BiAlAg₂O₄ [P2/m] | HSE06 | theoretical density 7.480 g cm⁻³ | mean nearest-neighbour distance 2.026 angstrom | lattice parameter a 5.799 angstrom | lattice parameter b 3.205 angstrom | length of lattice vector c 6.501 angstrom | lattice parameter β (conventional cell) 108.6 degrees
Mg4SSe2Te [C222], C222 order | PBEsol | conduction-band effective mass 0.20 mₑ
Mo3VSe4Te4 [Pm], -4.5% uniaxial strain along [010] | rev-vdW-DF2 | N(E) within ~0.4 eV of EF 0.409 states/eV per atom | strain energy 17.32 meV/atom | axial stress under uniaxial loading (tensile positive) -5.528 GPa
thortveitite-type Mg₂As₂O₇ [C2/m], -1% [010] uniaxial strain | r2SCAN | distance from O to its farthest first-shell neighbor 1.714 angstrom | mean ε_trans 0.316 %
SrSe₂ [C2/c], fixed CaSe₂ cell | PET-OMAD-S (machine-learned potential) | G_Hill 9.01 GPa | E_Hill 25.75 GPa | ν_VRH 0.429 | aggregate compressional wave velocity VP 3.628 km/s | transverse sound velocity vt of the polycrystalline aggregate 1.279 km/s | Debye temperature derived from elastic moduli 148.7 K
AlAuTi [P6₃/mmc], (10-10)-plane biaxial strain: +1.5%, cell clamped out of plane | HSE06 | calculated energy gap 0.00 eV
AlAuSr₂ [Amm2] | MACE-MPA-0 (machine-learned potential) | lowest zone-centre optic mode frequency (negative when imaginary) 54.35 1/cm
Zn₃SSe₂ [P3m1] | LDA | mh* (harmonic average over directions) 0.319 mₑ
Sb₂AsS₂ [C2/m], +3% (100) biaxial strain | HSE06+D3 | distance from As to its farthest first-shell neighbor 2.704 angstrom | lattice strain Δd/d0 of the (100) planes -1.618 %
AlPd₂Mn [I4/mmm] | PBEsol (remark: without LO-TO splitting) | top zone-centre optical mode 274 1/cm
AgRh₆Cr [P4/mmm] | MS-PBEl | formation enthalpy 0.05 eV per atom
Al₇Cu₂Pt₅ [Cmmm], -1.6% (001) biaxial strain | PET-OMat-S (machine-learned potential) | strain energy 2.132 meV/atom | average of the two in-plane principal stresses (tension taken as positive) -1.503 GPa